DFT results

According to DFT (PBEsol), tetragonal CdSbGaS4 [I-4] has a calculated minimum vertical band gap of 1.332 eV.